Computed values

The complex formed by a sulfur-on-oxygen substitution and a lutetium-on-hafnium substitution (S_O–Lu_Hf) in baddeleyite-type hafnium oxide (charge -1, on the O site with 3 Hf at 2.04 to 2.14 Å, atom: S with 4 Hf at 2.37 to 3.16 Å, 1 Lu at 2.63 Å and 8 O at 2.66 to 3.00 Å, part of the defect) was studied in DFT-r2SCAN, where its ground-state partial charge on sulfur from Bader analysis equals -1.16 e.